Computed values

When the etch step (*O)SiF3 + HF(g) + HF(g) → *OH + HF(g) + SiF4(g) (HF breaking the last Si-O back bond, with a second HF as the proton's relay; once the site has reacted with 1 HF) on α-quartz SiO₂(0001) slab terminated with 9.7 fluorine atoms per nm² (1.44 nm² slab model) is calculated with RPBE//r2SCAN+rVV10 (remark: not checked against measurements; a lower adsorbed state, with the proton already passed, may exist), the ΔE_ads of the co-adsorbed reactant pair (negative if favorable) is -0.15 eV.